Relaxed structures from a DFT study of the gas-phase ligand exchange SiH2ClCH3 + BH3 → SiH3Cl + BH2CH3

They can include metastable forms and fragments. Learned potentials proposed many of the starting structures.

The reactants' complex (1 B, 1 C, 1 Cl, 8 H and 1 Si atoms, singlet), relaxed in ωB97X-D3(BJ):
12
pbc="F F F"
C -0.739 -0.55 -1.337
H 0.161 -0.421 -1.958
H -0.838 -1.616 -1.086
H -1.611 -0.226 -1.925
Si -0.587 0.49 0.184
H 0.89 1.008 0.661
H -1.584 0.332 1.256
Cl -0.87 2.45 -0.459
B 1.256 -0.151 1.087
H 2.111 -0.477 0.311
H 0.301 -0.93 1.034
H 1.51 0.091 2.232
